Computed values

At the HSE06-D3(BJ)//r2SCAN+rVV10 with a ωB97M-V cluster correction level, the etch step (*Si)(*SiH)2Si• + ClF3(g) → (*Si)(*SiH)2SiF + ClF2(g) (the dangling bond taking F from ClF3) on Si(110) with a monolayer of H (one on each outermost Si atom) (1.25 nm² slab model) (remark: not checked against measurements; a structure isn't fully relaxed; other bonds change too) shows a reaction energy from separated reactants to separated products of -3.78 eV and a desorption energy E_des of the volatile product of 3.03 eV.